Calculated properties

* rhombohedral Zn2V3MnO8 in R-3m, (0001) biaxial strain, ε = -0.75%: PBEsol total magnetic moment per atom 0.7 Bohr magnetons per atom
* orthorhombic CaMn2NP in Cmcm: r2SCAN total magnetic moment per atom 1.1 Bohr magnetons per atom